Simulation summary

Task: estimate the r2SCAN result for an O atom (bonded to 2 In and 1 Ga; 3.06 Å from the defect) at an O vacancy holding two H (charge +2; as one H on metal and a hydroxyl; the missing O was bonded to 2 In, 1 Ga and 1 Zn; nearest metals In at 2.0 Å, Zn at 2.1 Å, Ga at 2.3 Å, In at 2.8 Å and Zn at 3.2 Å) in amorphous form of InGaZnO₄ (remark: not checked against measurements; a learned potential made the glass; without the cell's charged background, about 0.2 eV higher per unit of positive charge; with the core hole its sign may differ).
Answer: initial-state chemical shift of the O 1s binding energy from its mean in the defect-free film 0.14 eV and defect-induced initial-state shift in the O 1s binding energy of the same atom 0.13 eV

Task: estimate the ωB97M-V without VV10//ωB97X-D3(BJ) result for gaseous SrI (name: strontium monoiodide).
Answer: total dipole moment 4.78 D

Q: What does harmonic transition-state theory on rev-vdW-DF2 give for the dissociation of adsorbed CpH into adsorbed Cp and H on the Si-terminated CoSi₂(111) surface (remark: this method missed its lab check on barriers)?
A: The 200 °C forward rate constant, log10(k/s⁻¹) is 5.6, the 300 °C forward rate constant, log10(k/s⁻¹) is 7.3, the 400 °C forward rate constant, log10(k/s⁻¹) is 8.5, the log10 of the backward rate constant in site⁻¹ s⁻¹ at 300 °C and unit coverages is 6.3 and the log₁₀ of the surface reaction probability per collision from the gas phase at 300 °C is -2.4.

Q: What does scalar-relativistic r2SCAN give for an isolated pair of neutral Ti and Cd atoms (lowest electronic state found)?
A: The HOMO eigenvalue at an interatomic distance of 0.3 Å is -3.72 eV, the HOMO eigenvalue at an interatomic distance of 0.35 Å is -3.38 eV, the HOMO eigenvalue at an interatomic distance of 0.4 Å is -3.80 eV, the HOMO eigenvalue at an interatomic distance of 0.45 Å is -3.65 eV, the HOMO eigenvalue at an interatomic distance of 0.5 Å is -3.47 eV and the HOMO eigenvalue at an interatomic distance of 0.6 Å is -4.03 eV.

Task: estimate the transition-state theory on r2SCAN+rVV10 (no better than guessing on published processes) result for the initial uptake of tetrakis(tert-butoxo)hafnium with no inhibitor on native copper oxide, modeled as Cu₂O(100) with 5.6 bridging OH groups per nm², versus amorphous HfO₂ with 6.7 OH groups per nm² (precursor pressure of 10 Pa) (remark: this method missed its lab check on sticking probabilities; first steps on ideal surfaces, not a film's selectivity; one patch of a glass that a learned potential made; this approach missed its lab check on selectivity).
Answer: log10 of the uptake rate ratio, surface-oxidized Cu versus HfO₂, 150 °C 0.0, log10 of the uptake rate ratio, surface-oxidized Cu versus HfO₂, 250 °C -0.1 and log10 of the uptake rate ratio, surface-oxidized Cu versus HfO₂, 350 °C -0.9

Task: estimate the HSE06 + transition-state theory with a kT/h prefactor result for an N dangling bond (backed by two Si) near the interface of nitrided SiO2 on Si0.75Ge0.25(110) strained to Si (0.3 Å into the amorphous SiO2 from interface 2, total charge 0, reaction: N-H → bare N + H in a nearby bond) (remark: one path at one site in one model; the atom ends bonded to another, not bare; the bonds that change differ from those named; not checked against measurements).
Answer: log10 k_r (s⁻¹, ZPE-corrected, T = 125 °C) -17.2 and log10 k_r (s⁻¹, ZPE-corrected, T = 400 °C) -4.7

Q: What does r2SCAN+rVV10 give for a shorted capacitor of tetragonal (P4mm) BaTiO3 (001) between Pd(001) electrodes (17 cation planes thick, ending in TiO2, fcc Pd strained to fit the film, abrupt single-domain model, planes counted from the interface that the polarization points away from) (remark: not checked against measurements)?
A: The out-of-plane polar cation–anion displacement in cation layer 7 is 0.11 Å, the out-of-plane polar cation–anion displacement in cation layer 8 is 0.09 Å, the out-of-plane polar cation–anion displacement in cation layer 9 is 0.10 Å, the out-of-plane polar cation–anion displacement in cation layer 10 is 0.09 Å, the out-of-plane polar cation–anion displacement in cation layer 11 is 0.11 Å and the out-of-plane polar cation–anion displacement in cation layer 12 is 0.08 Å.

Task: estimate the r2SCAN+rVV10 on rescaled r2SCAN geometries result for the bound B–vacancy pair, with the vacancy on the Ni site, in cubic Ni₃Al (Pm3̄m, #221) (B coordinated by 5 Ni, vacancy formation energy included, B from B₂H₆ releasing H₂, removed Ni referenced to elemental Ni) (remark: not checked against measurements; run without spin, though r2SCAN would give the crystal moments).
Answer: E_sol (no ZPE) 0.47 eV and solution energy including r2SCAN zero-point energy 0.14 eV

Q: What does PBEsol ΔSCF on r2SCAN+rVV10 geometries give for an O atom (in C2H3O2; bonded to C) of reacted acetic acid (split into C2H3O2 (on Si) and H (on O)) on dried a-SiO₂ with strained, exposed Si atoms and 1.4 free OH groups per nm² (surface concentration Γ = 0.69 nm⁻²) (remark: its lab check passed, but had no case like this; one small patch, and a learned potential made the glass; the surface is metastable, as it has a lower form; other products may be lower)?
A: The O 1s XPS binding energy referred to the vacuum level of the surface before adsorption and calibrated to a single measured peak is 538.16 eV and the O 1s CLS relative to the substrate component is -0.02 eV.

Q: What does r2SCAN+rVV10 give for a full inhibitor layer of 1,2-ethanedithiol (bound by ethanedithiol + OH* → C2H5S2* + H2O) on OH-terminated amorphous HfO₂ (6.7 OH nm⁻²) (1.19 nm² slab cell, inhibitor loading 3.3 molecules/nm²) (remark: one patch of a glass that a learned potential made; the full layer is unfavourable at 200 °C and 100 Pa)?
A: The maximum opening diameter after the weakest-bound molecule is lost is 4.2 Å.

Q: What does DD-PBE0 on HSE06 geometries give for the sulfur–chlorine complex (S_{Si}–Clᵢ) in Si (charge 0, spin 1/2, about Cs symmetry, nucleus: Si with 4 Si at 2.34 to 2.36 Å, 3.44 Å from the atom with the most spin, mean of 2 alike) (remark: the isotropic part lacks core polarization)?
A: The ²⁹Si isotropic hf coupling (A_xx + A_yy + A_zz)/3 is -21.4 MHz and the b(²⁹Si) (A∥ = a + 2b) is 0.87 MHz.

Q: What does RPBE//rev-vdW-DF2 give for an adlayer of Me-amd on Sc/Si-terminated ScSi(010) (axes c < a < b) (1.16 nm² cell, Me-amd: N,N'-dimethylacetamidinate) (remark: not checked against measurements)?
A: The adsorbate formation energy, averaged over all adsorbates at 0.9/nm², with respect to CH₄(g), NH₃(g) and H₂(g) is 3.73 eV, the adsorbate formation energy, averaged over all adsorbates at 1.7/nm², with respect to CH₄(g), NH₃(g) and H₂(g) is 3.78 eV, the adsorbate formation energy, averaged over all adsorbates at 2.6/nm², with respect to CH₄(g), NH₃(g) and H₂(g) is 3.90 eV and the adsorbate formation energy, averaged over all adsorbates at 3.4/nm², with respect to CH₄(g), NH₃(g) and H₂(g) is 4.11 eV.

Q: What does rev-vdW-DF2//r2SCAN+rVV10 give for the reaction Ru(dmbd)(CO)3 → Ru(dmbd)(CO)2* + CO (Ru(dmbd)(CO)3 = tricarbonyl(2,3-dimethylbutadiene)ruthenium) on AlN(0001) with three NH₂ and one NH₃ per four surface Al atoms (simulation cell cross-section 1.00 nm²) (remark: not checked against measurements; the polar slab has an unscreened field)?
A: The reaction energy from the separated reactants to the adsorbed products is 0.78 eV, the ΔE_r for non-interacting reactants going to non-interacting products is 0.98 eV, the overall reaction energy, separated reactants to separated products (annealed surface) is 0.75 eV and the desorption energy of the gaseous by-product is 0.20 eV.

Q: What does r2SCAN + dilute-defect thermodynamics give for orthorhombic Ni₅Al₃ (Cmmm, #65) (Ni content 0.2 at.% above stoichiometry, b axis longer than a) (remark: this method missed its lab check on diffusion in compounds; a lower path may exist)?
A: The effective activation energy for Al vacancy-mediated diffusion along the a axis at 300 °C (formation + migration) is 3.75 eV, the effective activation energy for diffusion along a via the Al antisite-vacancy pair at 300 °C (formation + migration) is 4.39 eV, the effective activation energy for divacancy-mediated diffusion along the a axis at 300 °C (formation + migration) is 3.97 eV and the E_a,eff(Al_i, ∥a, 300 °C), formation plus migration is 5.42 eV.

Q: What does transition-state theory on r2SCAN+rVV10 give for the reaction Ta-N + H2O → Ta-OH + H-N of one molecule with one Ta-N bond in amorphous Ta₃N₅ network (one bond chosen for a low-lying TS, d(Ta–N) = 2.06 Å, ∠Ta–N–Ta = 103° and 119° from this bond, 6 N on the attacked Ta, 3 Ta on the leaving N) (remark: not checked against measurements; a learned potential made the glass; other bonds change too; may be several orders of magnitude too high; the search is unsure in glasses with a metal; includes the molecule's move from another atom, where it may react more easily; the attacked bond doesn't fully break; no tunnelling or back reaction)?
A: The common logarithm of the rate constant in s⁻¹ at T = 25 °C, given a molecule neighboring the bond is 8.8.

Q: What does transition-state theory on r2SCAN+rVV10 give for the reaction HfCp(NMe2)3 → C11H22HfN3* + H* (by C-H scission; HfCp(NMe2)3 = (cyclopentadienyl)tris(dimethylamido)hafnium) at a full inhibitor layer of bis(dimethylamino)dimethylsilane (bound by SiMe2(NMe2)2 → SiC4H12N* + C2H6N*; 1.3 per nm²), less one molecule per cell, on clean W(110) (10 Pa gas pressure, 1.48 nm² cell) (remark: not checked against measurements; an unconfirmed saddle; assumes that the H is carried off; with estimated vibrations)?
A: The log10 of net reaction events per site per second at 150 °C, disregarding competing reactions is 4.1, the log10 of net reaction events per site per second at 250 °C, disregarding competing reactions is 4.1 and the log10 of net reaction events per site per second at 350 °C, disregarding competing reactions is 4.0.